Calculated properties

Crystal; Space group; Case; Theory; Result
monoclinic OsCs₂O₂F₄; C2/m, no. 12; under uniaxial strain of +1.2% in the [001] direction; DFT (PBEsol); "energy relative to the unstrained structure 0.171 meV atom⁻¹; uniaxial tensile stress (negative in compression) 0.239 GPa"
trigonal Al₂GaAs₃; P3m1, no. 156; biaxial ε∥ = +1.6%, (112̄0) plane; DFT (PBEsol); "energy relative to the unstrained structure 5.280 meV atom⁻¹; avg. in-plane stress (+ = tension) 2.305 GPa"